Computed values

vdW-DF gives C14H14PtO16 (P-1) an atomic volume of 10.1 A^3/atom.

HSE06 hybrid DFT gives SrB2S4 (R-3) (biaxially strained by +3% in the (0001) plane, cell otherwise fixed) a calculated smallest direct gap of 4.089 eV, a hole effective mass (harmonic mean over directions) of 1.938 m_0, an E(ε) − E(0) of 11.86 meV atom⁻¹ and a mean in-plane stress σ∥ (positive = tensile) of 2.581 GPa.

SOGGA11 predicts that PtGe2SSe2 (P3m1) has an atomic volume of 18.5 A^3/atom.

HSE06 hybrid DFT predicts that MgB4 (Pnma) (+1.2% (100) biaxial strain) has a calculated E_gap of 0.68 eV.

r2SCAN meta-GGA gives HfZrC2 (P4/mmm) a cell parameter a of 3.304 angstrom, a unit-cell edge length c of 4.673 angstrom, a ρ of 9.558 g/cm^3 and a mean nearest-neighbour (NN) spacing of 2.337 angstrom.

GGA-PBEsol gives Pt3Te2 (R32) an atomic volume of 20.8 A^3/atom.

r2SCAN meta-GGA predicts that Sr4Pd3Au5Sn2Ge6 (Fmm2) has a ΔEf of -0.60 eV atom⁻¹.

v2-sregTM gives Ti5Ru6 (Immm) (+2% (100) biaxial strain) a DOS within ~0.4 eV of EF of 0.706 states/eV per atom.

DFT-LDA predicts that FePt2Ag (P4/mmm) (on the lattice of FePt2Zn) has an orbital part of the moment on the most strongly magnetic element of 0.063 μB.

r²SCAN+D3(BJ) gives C4H4O2 (P-1) (at 1 GPa) (remark: without LO-TO splitting) a highest Γ-point phonon frequency of 3124 cm⁻¹.

GGA-PBEsol gives Y2C3 (I-43d) (-2% uniaxial strain along [110]) an atomic volume of 13.4 A^3/atom.

PET-OMat-S (machine-learned potential) gives Mn3Co5 (Pmm2) an atomic volume of 10.4 A^3/atom.

AM05 predicts that Ca4H6BrCl (C2/m) (ε_[010] = +1.5%, uniaxial) (remark: doubtful) has a CBM effective mass of 0.70 m_0.

HSE06 hybrid DFT predicts that MnP-type MoAs (Pnma) (+6.75% [001]/[010] shear strain) has a calculated E_gap of 0.00 eV.

r2SCAN meta-GGA gives Hf6PbAs2 (P3) (on the lattice of Hf6GeAs2) a mean nearest-neighbour (NN) spacing of 2.702 angstrom and a ⟨d⟩ from the Pb site to its 9 NNs of 2.873 angstrom.

MACE-MPA-0 (machine-learned potential) predicts that Y2CuO4 (I4/mmm) has an atomic volume of 12.7 A^3/atom.

GGA-PBEsol gives Mg6STe5 (P3m1) a ΔEf of -0.89 eV atom⁻¹.

r2SCAN meta-GGA gives IrCo5Ni (I4mm) a DOS within ~0.4 eV of EF of 0.936 states/eV per atom, a spin polarisation of the electronic states near the Fermi level of -52.83 % and a max. atomic spin moment ms of 2.003 μB.

DFT-LDA predicts that InO (P41212) has an atomic volume of 21.4 A^3/atom.

r²SCAN+D3(BJ) gives HfSnTe4 (P-3m1) (P = 2 GPa) a cell parameter a of 3.998 angstrom, a unit-cell edge length c of 25.80 angstrom, a ρ of 7.510 g/cm^3, a mean nearest-neighbour (NN) spacing of 2.892 angstrom, a minimum first-shell coordination distance d_min of Sn of 2.909 angstrom and a maximum distance from Sn to its first-shell neighbors of 2.915 angstrom.

r2SCAN meta-GGA gives NiCu9 (Cm) (-3% strain along [001], no Poisson relaxation) a DOS within ~0.2 eV of EF of 0.353 states/eV per atom, an E(ε) − E(0) of 8.534 meV atom⁻¹ and a longitudinal stress in uniaxial tension (+) or compression (−) of -7.684 GPa.

r2SCAN meta-GGA predicts that TaAg5 (P4/mmm) has an atomic volume of 17.3 A^3/atom.

SOGGA11 gives Fe2LaO (Imma) (remark: doubtful: it includes the strain energy of another functional's geometry) a ΔEf of -0.57 eV atom⁻¹.

r2SCAN meta-GGA gives KSnS2 (R-3m) a ΔEf of -0.83 eV atom⁻¹.